| Crystal | Space group | Theory | a-axis lattice constant [Å] | c lattice constant [Å] |
|---|---|---|---|---|
| Ti4Cr2C3N3 | P3m1, #156 | r2SCAN | 3.023 | 14.55 |